{"compound": "U4Co3PtSn2", "space_group": "Amm2", "method": "rVV10", "net magnetization [μB/atom]": 0.52}
{"compound": "Co3Ni8", "space_group": "C2/m, No. 12", "system": "(100) surface plane, 3.8 Å film", "method": "DFT (PBEsol)", "net magnetization [μB/atom]": 1.03}
{"compound": "ZrTiAg", "system": "thin (101)-oriented layer, about 10 Å thick, with Zn for the outermost Ag", "method": "BEEF-vdW", "net magnetization [μB/atom]": 0.14}
{"compound": "RhNi3", "space_group": "Pm-3m, No. 221", "system": "(111) surface plane, 4.1 Å film", "method": "PBEsol+SOC", "net magnetization [μB/atom]": 0.80}